zinc-blende SiGe in F-43m, B on Ge's site next to P on Ge's site, an ordered alloy, charge 0, Cs symmetry, local vibrational mode: the 6th highest of 10, mostly of atoms other than the defect's B and P, in a phonon gap / DFT-r2SCAN / fraction of the mode's kinetic energy on a Si atom 2.10 Å from the defect's B atom (largest fraction among 3 such atoms): 0.37 / mode KE fraction on one Si (2.12 Å from defect B): 0.10 / mode KE fraction on one Si (2.39 Å from defect P): 0.07 / greater of the fractional contributions to the mode kinetic energy from the 2 Si neighbours 2.36 Å away from the P of the defect: 0.05 / squared amplitude of the normalised mass-weighted eigenvector on a Si atom 2.36 Å from the defect P, smaller of 2 such values: 0.05 / 2nd highest kinetic energy distribution (KED) fraction among the 3 silicon atoms 2.10 Å from the defect's boron: 0.03
SnF4(001), reaction Sn(tfac)3* + F* → Sn vacancy + SnF(tfac)3(g) (tfac = trifluoroacetylacetonate) at a top Sn atom (originally bonded to 6 F), simulation cell with a 1.65 nm² cross-section parallel to the surface / rev-vdW-DF2//r2SCAN+rVV10 (remark: not checked against measurements; a state may be metastable; crowded by its periodic images) / energy to desorb the etch product: 2.67 eV
gaseous SF, name: sulfur monofluoride / binary-encounter-Bethe (BEB) theory on G0W0 levels//ωB97X-D3(BJ) (remark: not checked against measurements) / total electron ionization cross section at 100 eV: 4.48 Å² / total electron ionization cross section at 200 eV: 3.70 Å² / total electron ionization cross section at 500 eV: 2.26 Å² / total electron ionization cross section at 1000 eV: 1.39 Å²
atomic hydrogen occupying a subsurface interstice of aluminum/ruthenium-terminated RuAl(110), H coverage 10.5 atoms/nm² (8 per cell), most weakly bound atom at its most stable site 2.15–4.3 Å below the surface, the rest staying adsorbed / rev-vdW-DF2 (remark: this method missed its lab check on pure metals) / energy referenced to hydrogen adsorbed on the surface: 0.88 eV
monoclinic hafnia, complex formed by strontium incorporated on the hafnium sublattice and tungsten incorporated on the hafnium sublattice, charge -2, spin 1, about C1 symmetry, nucleus: Hf with 7 O at 1.95 to 2.35 Å, 3.43 Å from the atom with the most spin / PBEsol on HSE06 geometries / net unpaired spin inside the atomic Voronoi polyhedron: 0.026 electrons
hydroxylated monoclinic ZrO2(001), with 7.5 bridging OH per nm², reaction O-H* + Ti(NMe2)4 → O-Ti(NMe2)3* + HNMe2 (first ligand exchange), 1.07 nm² cell / r2SCAN+rVV10 / vacuum-aligned highest occupied eigenvalue of the initial slab: -7.09 eV / lowest unoccupied eigenvalue of the slab prior to the step (E_vac = 0): -2.70 eV / post-reaction HOMO level of the slab relative to E_vac (any gaseous by-product removed): -4.95 eV / slab LUMO energy relative to vacuum after the reaction step (any gaseous product removed): -2.26 eV
dimerized Si(100) (2×1) with a monolayer of Cl, one on each dimer atom, O atom (in C4H12O4Ti; bonded to C and Ti; O-C 1.40 Å, O-Ti 1.81 Å; one of 2 alike) of reacted Ti(OMe)4 (turned into C4H12ClO4Ti (with Cl from the slab, on Si)), coverage 0.85 × 10¹⁴ cm⁻² / HSE06 ΔSCF on r2SCAN+rVV10 geometries (remark: not checked against measurements; other products may be lower) / core-level O 1s binding-energy shift (relative to O bonded to C and Ti in gaseous Ti(OMe)4): -0.42 eV
non-crystalline Ga-Zn oxide of metal composition Ga:Zn = 5:1, Ga atom (bonded to 4 O; 2.71 Å from the defect) at an O vacancy (charge +2; the missing O was bonded to 3 Ga; nearest metals Ga at 1.7 Å, Ga at 2.4 Å, Ga at 2.7 Å, Ga at 2.9 Å and Ga at 3.2 Å) / DFT-r2SCAN (remark: such values missed their lab check; a learned potential made the glass) / ⁷¹Ga quadrupole coupling constant (C_Q): 18.7 MHz / EFG asymmetry parameter η: 0.44